Simulation summary

PtPdSi2 (space group Pmn21), Zn substituting for Si (site 1 of 2), 1 in 16 by PET-MAD-S 1.6 (machine-learned potential) => substitution energy -0.28 eV
TaV₄Cr (space group F-43m, no. 216), Mo_Ta, 1 in every 4 substituted by DFT-PBEsol (remark: doubtful: it includes the strain energy of another functional's geometry) => substitution energy 0.42 eV
BaB6 (space group Pm-3m), Cs substituting for Ba, 1 in 4 by DFT-r2SCAN (remark: doubtful) => substitution energy 4.29 eV
AlTaO₄ (space group Cmmm, no. 65), Zn_Al, 1 in every 4 substituted by DFT-r2SCAN => substitution energy 6.05 eV
ordered GaP₀.₅As₀.₅ (space group Pm, no. 6), Si_As (site 1 of 3), 1 in every 6 substituted by DFT-r2SCAN (remark: doubtful) => substitution energy 1.68 eV
Al₂InGaP₃As (space group Cm, no. 8), Mg_Al (next to 2 As and 2 P), 1 in every 12 substituted by PBE+D4 (remark: doubtful: it includes the strain energy of another functional's geometry) => substitution energy 0.98 eV
AgTaS₃ (space group Cmcm, no. 63), P_S (4-fold site), 1 in every 18 substituted by PET-OMAD-S (machine-learned potential) => substitution energy 1.26 eV
PtSTe (space group P-3m1), Cl substituting for Te, 1 in 8 by RPBE (remark: doubtful: it includes the strain energy of another functional's geometry) => substitution energy -0.28 eV
Sr (space group Fm-3m, no. 225), Ca_Sr, 1 in every 27 substituted by PET-OMat-S+D3(BJ) (machine-learned potential) => substitution energy 0.07 eV
BiSbTe3 (space group R3m), Si substituting for Bi, 1 in 7 by PET-OMat-S+D3(BJ) (machine-learned potential) => substitution energy 0.81 eV
Sn₃S₂Se₄ (space group P3m1, no. 156), Cl_Se (site 4 of 4), 1 in every 16 substituted by optB88-vdW (remark: doubtful: it includes the strain energy of another functional's geometry) => substitution energy -1.07 eV
InGaAlN₃ (space group P3m1, no. 156), Ge_Al, 1 in every 4 substituted by PBE+D3 (remark: doubtful: it includes the strain energy of another functional's geometry) => substitution energy 3.37 eV
AgCuAl₃ (space group P3m1, no. 156), Pb_Ag, 1 in every 6 substituted by WC (remark: doubtful: it includes the strain energy of another functional's geometry) => substitution energy 1.19 eV
HgSiN2 (space group R3m), Ge substituting for Si, 1 in 7 by PET-OMat-S (machine-learned potential) => substitution energy 1.61 eV
PtCuAl₄ (space group I422, no. 97), Cd_Al, 1 in every 16 substituted by PET-OMAD-S (machine-learned potential) => substitution energy 0.60 eV
TiHfCN (space group R3m), Mo substituting for Hf, 1 in 7 by DFT-PBE => substitution energy 2.13 eV
Ba₂Ag₂CS (space group P-6m2, no. 187), As_C, 1 in every 4 substituted by DFT-PBE (remark: doubtful: it includes the strain energy of another functional's geometry) => substitution energy -4.21 eV
anatase-type ZrO₂, Y_Zr, 1 in every 10 substituted by vdW-DF-C09 (remark: doubtful: it includes the strain energy of another functional's geometry) => substitution energy 2.66 eV
Ga₃AlPAs₃ (space group P1, no. 1), Zn_Al, 1 in every 4 substituted by DFT (LDA) (remark: doubtful: it includes the strain energy of another functional's geometry) => substitution energy 1.14 eV
GeSnO4 (space group Cmmm), Bi substituting for Ge, 1 in 4 by DFT-PBEsol => substitution energy 2.93 eV
WGeSi (space group Cm, no. 8), Bi_Si (next to 5 Ge and 5 W), 1 in every 12 substituted by DFT-PBEsol => substitution energy 3.57 eV
D019 WCo₃, Mo_W, 1 in every 6 substituted by AM05 (remark: doubtful: it includes the strain energy of another functional's geometry) => substitution energy 0.11 eV
Ba3Hf2SnO9 (space group P4/mmm), Sr substituting for Ba (site 2 of 2), 1 in 6 by DFT-PBEsol => substitution energy 0.24 eV
InGa₂Al₃P₆ (space group Cm, no. 8), Si_Ga (site 2 of 2), 1 in every 6 substituted by PBE+D3(BJ) (remark: doubtful: it includes the strain energy of another functional's geometry) => substitution energy 1.20 eV